With r²SCAN+rVV10, we obtain for MoCl5 adsorbed on a full inhibitor layer of (dimethylamino)trimethylsilane (bound by SiMe3(NMe2) → SiC3H9* + C2H6N*; 1.1 per nm²) on ruthenium (0001) surface with an ordered (2×2) oxygen adlayer in hcp hollows at 1/4 monolayer coverage (1.76 nm² supercell) (remark: the inhibitors move aside, over an unknown barrier) a d(Cl_ads–Ru_surf), shortest of 2.41 Å, a d(Mo_ads–Ru_surf), shortest of 2.78 Å, a d(Mo_ads–O_surf), shortest of 2.08 Å, a Δz of the precursor's Mo from the undisturbed layer's top heavy atom, positive above it of -1.3 Å and a total Bader charge of the adsorbed molecule of -0.97 e.
With r²SCAN+rVV10, we obtain for HfCl4 adsorbed on a full inhibitor layer of 3-hexyne (bound by hexyne → C6H10*; 0.6 per nm²) on disordered RuO₂ layer on Ru(0001), with 3.8 OH per nm² (a model of ruthenium's native oxide) (1.57 nm² supercell) (remark: one patch of a glass that a learned potential made) a d(Cl_ads–Ru_surf), shortest of 2.42 Å, a d(Hf_ads–O_surf), shortest of 2.02 Å, a Δz of the precursor's Hf from the undisturbed layer's top heavy atom, positive above it of -1.6 Å and a total Bader charge of the adsorbed molecule of 0.05 e.